Computed values

With DFT (LDA), we obtain for the neutral O interstitial in ordered In0.5Ga0.5Se0.5Te0.5 [#156] (36-atom cell, μi = μi(pure element)) (remark: doubtful: it includes the strain energy of another functional's geometry) a formation energy of -2.36 eV. With hybrid DFT (HSE06), we obtain for Zr replacing Nb (4-fold site) in SrNb5O8 [#83] (site fraction 1/10) a substitution energy of 0.37 eV. Calculations on BaPt2Zn2 [#139] with hybrid DFT (HSE06) yield a density of states within about 0.2 eV of the Fermi level of 0.276 states/eV per atom. With DFT-PBEsol, we obtain for Si replacing Al in Sc9ZrAl2 [#123] (site fraction 1/4) a substitution energy of -0.51 eV.